Relaxed structures from a DFT study of Tc on Ge's site in GeO2 (P42/mnm)

They can include metastable forms, forms that only their symmetry keeps from distorting, and reference structures, such as a clean host or a free molecule. Many lattices were held, and may come from another functional. Learned potentials proposed many of the starting structures, and made any amorphous part.

A supercell with the defect (47 Ge, 96 O and 1 Tc atoms, charge -1, net moment 2 μB), relaxed in HSE06:
144
Lattice="0 8.8233 8.6103 8.8233 0 -8.6103 0 8.8233 -8.6103" pbc="T T T"
O 7.475 7.468 -14.351
O 7.968 5.266 -12.91
Ge 6.617 6.623 -12.918
O 5.295 7.989 -12.937
O 7.969 9.678 -12.916
Ge 6.617 11.029 -12.913
Ge 8.819 4.407 -11.478
O 7.471 7.474 -11.478
Ge 4.396 8.808 -11.495
Ge 8.822 8.825 -11.479
O 5.762 10.174 -11.479
O 7.473 11.884 -11.479
O 7.967 5.266 -10.045
Ge 6.608 6.622 -10.045
O 5.255 7.963 -10.046
O 3.551 9.667 -10.045
O 7.969 9.677 -10.045
Ge 6.618 11.029 -10.045
O 5.266 12.381 -10.045
O 7.98 14.095 -10.046
Ge 8.807 0.016 -8.606
O 7.473 3.062 -8.605
Ge 4.427 4.396 -8.606
Ge 8.819 4.407 -8.613
O 5.772 5.762 -8.605
O 7.471 7.474 -8.613
Ge 4.397 8.808 -8.595
Ge 8.822 8.825 -8.611
O 5.762 10.173 -8.612
O 7.473 11.884 -8.612
Ge 4.413 13.233 -8.611
O 3.093 7.504 -8.48
O 7.961 0.862 -7.172
Ge 6.617 2.206 -7.174
O 5.274 3.549 -7.172
O 3.573 5.25 -7.163
O 7.968 5.266 -7.181
Ge 6.617 6.623 -7.173
O 0.839 7.985 -7.164
O 5.295 7.988 -7.154
O 3.577 9.707 -7.154
O 7.969 9.677 -7.175
Ge 2.212 11.028 -7.173
Ge 6.617 11.029 -7.178
O 5.266 12.38 -7.175
O 7.94 14.07 -7.154
Ge 6.618 15.435 -7.173
Ge 2.206 6.617 -7.143
O 5.766 1.354 -5.743
O 3.057 3.063 -5.741
O 7.469 3.057 -5.743
Ge 4.412 4.412 -5.739
Ge 8.821 4.409 -5.748
O 1.351 5.762 -5.706
O 5.76 5.766 -5.741
O 3.061 7.473 -5.706
O 7.475 7.468 -5.74
Ge 0 8.823 -5.739
Ge 4.413 8.825 -5.733
O 1.355 10.171 -5.741
O 5.766 10.177 -5.737
O 3.057 11.887 -5.74
O 7.469 11.88 -5.737
Ge 4.411 13.235 -5.741
Ge 8.821 13.233 -5.733
O 5.76 14.59 -5.74
O 3.576 0.883 -4.327
Ge 2.212 2.205 -4.307
O 0.854 3.556 -4.3
O 5.266 3.557 -4.306
O 7.94 5.247 -4.327
O 3.56 5.263 -4.297
Ge 2.206 6.618 -4.29
Ge 6.618 6.612 -4.307
O 0.852 7.972 -4.297
O 5.267 7.969 -4.3
O 3.557 9.679 -4.3
O 7.961 9.685 -4.308
Ge 2.2 11.03 -4.307
Ge 6.617 11.029 -4.307
O 0.835 12.351 -4.327
O 5.274 12.372 -4.309
O 3.573 14.073 -4.317
O 1.319 14.553 -3.001
O 3.093 16.327 -3.001
O 3.063 3.059 -2.868
Ge 4.413 4.41 -2.869
O 1.351 5.763 -2.862
O 5.764 5.76 -2.868
O 3.061 7.472 -2.862
O 7.463 7.473 -2.876
Ge 4.416 8.828 -2.868
Ge 8.807 8.839 -2.874
O 1.349 10.175 -2.868
O 5.761 10.173 -2.876
O 3.061 11.875 -2.876
O 7.473 11.885 -2.876
Ge 0.015 13.25 -2.885
Ge 4.427 13.219 -2.875
O 5.772 14.586 -2.876
Ge 2.211 2.196 -1.435
O 0.854 3.556 -1.435
O 3.558 5.265 -1.435
Ge 2.206 6.617 -1.435
Ge 6.627 6.612 -1.435
O 0.853 7.97 -1.435
O 5.267 7.969 -1.435
O 3.557 9.679 -1.435
O 7.942 9.705 -1.435
Ge 2.201 11.039 -1.435
Ge 6.617 11.029 -1.435
O 0.861 12.391 -1.435
O 5.293 12.354 -1.435
O 3.62 14.027 -1.435
Tc 2.206 15.44 -1.435
O 0.792 16.855 -1.435
O 1.351 1.36 0.006
O 3.063 3.059 -0.003
O 1.351 5.763 -0.008
O 5.764 5.761 -0.003
O 3.061 7.472 -0.008
O 7.463 7.472 0.005
Ge 4.416 8.828 -0.002
O 1.349 10.175 -0.003
O 5.761 10.173 0.006
O 3.061 11.875 0.006
Ge 0.016 13.25 0.015
O 1.319 14.553 0.131
O 0.854 3.556 1.43
O 3.56 5.263 1.426
Ge 2.206 6.617 1.42
O 0.851 7.972 1.427
O 5.267 7.969 1.43
O 3.557 9.679 1.43
Ge 2.2 11.03 1.437
O 0.835 12.351 1.457
O 1.351 5.762 2.836
O 3.061 7.473 2.836
Ge 0 8.823 2.869
Ge 4.414 8.825 2.862
O 1.355 10.171 2.87
Ge 2.206 6.618 4.273
O 0.838 7.985 4.293
O 1.351 10.183 5.734
